Calculated properties

We ran TASK on near-interface C_Si in SiO2/4H-SiC (polar faces) (0.8 Å into the 4H-SiC from interface 1, the Si face, (0001), of 4H-SiC against SiO2) (remark: one site in one model; shallow levels aren't counted; includes a wider rearrangement of the stack) and found that its q(EF = E_VBM), 4H-SiC is 2 e and its thermodynamically stable charge state with the Fermi level at the 4H-SiC CBM is -2 e.
When the nitrogen-on-oxygen substitutional defect in amorphous indium-gallium-zinc oxide (In:Ga:Zn molar ratio of 1:4:1) (at an O site originally bonded to Ga at 1.83 Å, Ga at 1.87 Å, Ga at 1.97 Å) is calculated with r²SCAN (remark: a learned potential made the glass; not checked against measurements, and a related check on crystals missed; the RPA puts such levels lower in energy; one site in one model), the E_CBM - E(1-/1+) is 1.11 eV.
When the surface reaction CH3C(O)NCH2(ads) + O(ads) → CH3C(O)NCH(ads) + OH(ads) on Cu(111) is calculated with harmonic transition-state theory on r2SCAN+rVV10//rev-vdW-DF2 (remark: the same calculation in rev-vdW-DF2 missed its lab check on barriers), the log10 of the forward rate constant in s⁻¹ at 200 °C, per site at unit coverages is 3.1, the log10 of the forward rate constant in s⁻¹ at 300 °C, per site at unit coverages is 4.9, the log10 of the forward rate constant in s⁻¹ at 400 °C, per site at unit coverages is 6.2 and the log10 of the reverse rate coefficient in s⁻¹ per surface site at 300 °C, for unit coverages of the reacting species is 5.4.
We ran rev-vdW-DF2 on adsorbed CH2CHO on Ir(111) and found that its shortest interfacial C–Ir bond, adsorbate C to surface Ir is 2.17 angstrom, its shortest interfacial O–Ir bond, adsorbate O to surface Ir is 2.08 angstrom, its longest C–H bond in the adsorbed species is 1.13 angstrom, its d(C–C) in the adsorbate is 1.43 angstrom and its adsorbate C–O bond length is 1.30 angstrom.
When a shorted capacitor of wurtzite Al0.67Sc0.33N (0001) between Ti-ended TiN(111) electrodes (8 cation planes thick, ordered alloy with zigzag chains of the rarer cation, rock-salt TiN strained to fit the film, abrupt single-domain model, with 2/3 N added for each outermost cation at its top interface) is calculated with PBEsol with a finer k-mesh on r2SCAN+rVV10 geometries (remark: not checked against measurements; the electrode is strained by up to 5.6%; an electrode reconstructed), the areal energy difference ΔE/A (polarised up minus polarised down) is -1.88 J m⁻².
We ran LDA on charge-compensated Al/Gd co-doped polar orthorhombic ZrO2 (Pca2_1) with Al on 3.12% and Gd on 3.12% of cation sites and vacancies on 1.56% of O sites (stress-free, one quasi-random Zr30AlGdO63 cell, single domain, axis 1 the long one and 3 along the polarization as counted from fluorite) (remark: not checked against measurements) and found that its elastic stiffness C44 is 77 GPa, its elastic stiffness C55 is 77 GPa and its elastic stiffness C66 is 113 GPa.
When the gas-phase dissociation BF(NH3)⁺ → B(NH3)⁺ + F is calculated with ωB97M-V//ωB97X-D3(BJ) (remark: not checked against measurements), the dissociation energy at 0 K is 5.94 eV.
When the gas-phase reaction HfI4 + Si(NH2)4 → Hf(NH2)I3 + SiI(NH2)3 (second reactant: a molecular model of an amino group; surface modeled: silicon nitride) is calculated with PW6B95-D3(BJ)//ωB97X-D3(BJ) (remark: not checked against measurements; the pair has a much lower bound form, so the molecule may stay on the site instead), the ΔH of reaction at 298 K is 42.9 kJ mol⁻¹.
When gaseous Hf(NMe2)2(OEt)⁺ (singlet, cation of: bis(dimethylamido)(ethoxo)hafnium) is calculated with ωB97X-D3(BJ), the ZPVE is 6.421 eV.
When a regular Si-O bond near the interface of SiO2 on Si0.5Ge0.5(001) strained to Si (0.6 Å into the Si0.5Ge0.5 from interface 1, total charge 0, reaction: Si-O + H2 → Si-H + H-O) is calculated with HISS (remark: one path at one site in one model; not checked against measurements), the ETS − E(site⁰) − E(H2, gas) is 2.70 eV and the ΔEFS vs. neutral site + H2(g) is 1.84 eV.
We ran B2GP-PLYP-D3(BJ)//ωB97X-D3(BJ) on the electron-induced loss of a singly charged bromine cation from gas-phase AsFBr leaving neutral AsF and 2 free electrons (remark: not checked against measurements) and found that its thermochemical threshold Eth(0 K) is 14.36 eV.
We ran scalar-relativistic r2SCAN on a two-atom system of uncharged Ge and Tc in free space (lowest electronic state found) and found that its HOMO level at 1.3 Å separation is -3.46 eV, its HOMO level at 1.4 Å separation is -3.66 eV, its HOMO level at 1.5 Å separation is -3.63 eV, its HOMO level at 1.6 Å separation is -4.28 eV, its HOMO level at 1.8 Å separation is -4.59 eV and its HOMO level at 2 Å separation is -4.85 eV.
We ran PBEsol on Zr3Cu2Zn [Fd-3m] (r2SCAN structure) and found that its G/A (ballistic) across (001) is 0.409 ×10¹⁵ S/m², its G/A (ballistic) across (110) is 0.410 ×10¹⁵ S/m² and its G/A (ballistic) across (111) is 0.412 ×10¹⁵ S/m².
We ran ωB97M-V//r2SCAN+rVV10 on HfCl4 adsorbed on amorphous Al2O3 bearing 7.2 fluorine atoms per square nanometer (1.11 nm² cell) (remark: not checked against measurements; includes a rearrangement of the surface; one patch of a glass that a learned potential made; the slab has a lower form) and found that its molecular adsorption energy, E(surface + molecule) − E(surface) − E(molecule) is -1.74 eV.
We ran ωB97M-V//ωB97X-D3(BJ) on gaseous IrO2 (name: iridium dioxide) (remark: not checked against measurements) and found that its adiabatic IP is 10.64 eV, its vertical EA is 3.46 eV, its adiabatic electron affinity EA_ad is 3.50 eV and its vertical detachment energy of the anion is 3.57 eV.
When the reaction AsH2C(CH3)3(g) → AsHC(CH3)3* + H* (dissociative adsorption) at the two atoms of the upper terrace's last dimer (bare Si and bare Si) on clean Si(001)-(2×1) with rebonded SB steps (4.73 nm² cell) is calculated with rev-vdW-DF2//r2SCAN+rVV10 (remark: not checked against measurements; a bare dimer is flat rather than buckled in some state; a structure isn't fully relaxed; the steps were kept buckled, though a level form with spins is lower in some methods), the overall reaction energy, from the separated reactants to the product is -2.29 eV.